Computed values

formula & symmetry & case & theory & remark & result \\
\hline
CaNi2Ga2 & P4/nmm & - & WC & - & density of states within about 0.2 eV of the Fermi level 0.617 states/eV per atom \\
AuCu2Sn3(10-10) surface & No. 164 & 7.3 Å thick film & r2SCAN meta-GGA & - & density of states within about 0.2 eV of the Fermi level 0.517 states/eV per atom \\
MnPdNiGa & I-4m2 & (100) surface, 3.8 Å film & DFT (PBEsol) & - & density of states within about 0.2 eV of the Fermi level 0.506 states/eV per atom; largest spin moment on one atom 3.946 μB \\
MgPtIn4(100) surface & No. 140 & 6.9 Å thick film & HSE06 hybrid DFT & doubtful & density of states within about 0.2 eV of the Fermi level 0.374 states/eV per atom \\
Fe4Ni(10-11) surface & No. 166 & 8.4 Å thick film & r²SCAN+rVV10 & - & density of states within about 0.2 eV of the Fermi level 0.861 states/eV per atom; spin polarisation near the Fermi level -67.29 %; largest spin moment on one atom 3.111 μB \\
Hf4S & P2/c & (001) surface, 11.4 Å film & DFT (PBEsol) & - & density of states within about 0.2 eV of the Fermi level 1.021 states/eV per atom \\
MnRh5Cu2(100) surface & No. 139 & 5.6 Å thick film & DFT (PBEsol) & - & density of states within about 0.2 eV of the Fermi level 1.420 states/eV per atom; spin polarisation near the Fermi level 23.36 %; largest spin moment on one atom 3.443 μB \\
Sc3CoZn2 & No. 123 & - & HSE06 hybrid DFT & - & density of states within about 0.2 eV of the Fermi level 0.405 states/eV per atom; spin polarisation near the Fermi level 16.80 %; largest spin moment on one atom 1.578 μB \\
TiWCr2N2(110) surface & No. 99 & 4.1 Å thick film & DFT-LDA & - & density of states within about 0.2 eV of the Fermi level 0.740 states/eV per atom \\
CaCu2Al2 & No. 129 & - & AM05 & doubtful & density of states within about 0.2 eV of the Fermi level 0.443 states/eV per atom \\
TaRu2(001) surface & No. 141 & 18.0 Å thick film & r2SCAN meta-GGA & - & density of states within about 0.2 eV of the Fermi level 0.889 states/eV per atom \\
La3CoBi & No. 140 & - & TASK & - & density of states within about 0.2 eV of the Fermi level 0.508 states/eV per atom \\